Computed values

rev-vdW-DF2 gives SiSbBr in P3m1 a density of states within about 0.2 eV of the Fermi level of 0.351 states/eV per atom and a mean Fermi velocity of 4.512 10⁵ m/s.
PBE0 gives Ge3Si in P3m1 a calculated band gap of 1.39 eV.
GGA-PBE predicts that InLiO in P4/mmm has a volume of 13.8 Å³/atom.
PBE+rVV10L gives Sr3Zr3Sn2C2 in P-4m2 a calculated band gap of 0.00 eV.
MACE-MPA-0 (machine-learned potential) predicts that half-Heusler GdNiBi has a longitudinal speed of sound in a polycrystal of 3.939 km/s, a transverse speed of sound in a polycrystal of 2.170 km/s and an elastic Debye temperature of 252.1 K.
revPBE gives AuCl in Fm-3m a volume of 23.1 Å³/atom.
PBE+D3(BJ) predicts that WSSe in P-6m2 (ordered, space group P-6m2, 7% unlike pairs) has a density of 8.778 g/cm³, a mean distance to the nearest neighbour of 2.463 Å, a lattice constant a of 3.215 Å and a lattice constant c of 24.93 Å.
GFN1-xTB (tight binding) predicts that rock salt TiN in Fm-3m ((001) biaxial strain, ε∥ = +1.5%, ε⊥ = 0) has an energy relative to the unstrained cell of 7.666 meV/atom and a mean in-plane stress, positive in tension of 7.444 GPa.